baddeleyite-type hafnium oxide, F incorporated on the O sublattice complexed with In incorporated on the Hf sublattice, charge -1, spin 1/2, on the O site with 3 Hf at a mean 2.08 Å, about C1 symmetry, nucleus: F with 2 Hf at 2.09 to 2.18 Å, 1 In at 2.28 Å and 1 O at 2.37 Å, part of the defect, 2.28 Å from the atom with the most spin / DFT-HSE06 (remark: this charge is never the stable one) / Voronoi atomic spin population ρ 0.057 electrons / integrated s spin density inside the atomic PAW sphere 0.007 electrons / p-orbital spin population in the atom's PAW sphere 0.016 electrons
4H-silicon carbide, Mg incorporated on the Si sublattice complexed with O incorporated on the C sublattice, 4H polytype, charge +1, spin 1/2, on the hexagonal site of C and the quasi-cubic site of Si, about C1 symmetry, nucleus: Si with 4 C at 1.85 to 1.89 Å, 1.85 Å from the atom with the most spin, the higher in isotropic coupling's size of 2 such / r2SCAN on HSE06 geometries / Voronoi atomic spin population ρ 0.002 electrons